First-principles data

| compound | symmetry | functional | remark | result |
|---|---|---|---|---|
| Sn₃HgSbAs | P2₁/m | r2SCAN+rVV10 | metallic, and in good metals electrons carry most of the heat | bulk-to-shear modulus ratio 2.62; longitudinal wave speed cL 3.21 km/s; speed of sound (transverse waves) 1.62 km/s; mean sound velocity vm 1.81 km/s; Debye temperature 181 K; lower limit of lattice thermal conductivity 0.40 W/m-K |
| HgRb₃F₆ | P2₁/c | DFT (r2SCAN) | - | absolute value of the spin moment μS at the Hg site (SOC included) 0.33 Bohr magnetons |
| Cd₅HgO₆ | C2/m | HSE06 with spin–orbit coupling | - | electron effective mass along the lightest direction 0.15 m₀; me* (heaviest direction) 0.16 m₀; DOS effective mass md* of the conduction band 0.15 m₀; CB effective density of states at 300 K 1.5e+18 cm⁻³; effective mass (holes) 1.2 m₀; effective mass of holes mh along the lowest-mass direction 0.62 m₀ |
| Ag2ZnAl | P4/mmm | DFT (r2SCAN) | - | unscreened free-electron (Drude) plasma energy 7.98 eV; lowest plasmon frequency 11.96 eV; plasmonic quality factor −ε1/ε2 at 633 nm 0.35; solar absorptance of an opaque sample 28 %; T_vis of a 10 nm film 17 %; spectral width of the hyperbolic regime 0.00 eV |
| AcY₂LaSe₄ | P2/m | r2SCAN+rVV10 | - | La 5d orbital occupancy per atom 2.2; La 4f orbital occupancy per atom 0.2; lanthanum 4f band centre (filled states only, Fermi level at zero) -2.11 eV; Y 4d orbital occupancy per atom 2.1; Ac 6d orbital occupancy per atom 2.3; Ac 5f orbital occupancy per atom 0.4 |
| MnZn₂MgS₄ | I4̄2m | hybrid DFT (HSE06) | - | calculated minimum direct band gap 3.36 eV |
| Ga₅CuIr₆ | Cmmm | DFT (r2SCAN) | - | CIELAB lightness 74; CIE 1976 a* coordinate 2; b* (CIELAB color) 2; CIELAB chroma 3 |
| NbSiO₄ | I4₁/amd | DFT (r2SCAN) | - | average net Bader charge per Nb atom 2.59 e; average net Bader charge per Si atom 3.32 e; average net Bader charge per O atom -1.48 e |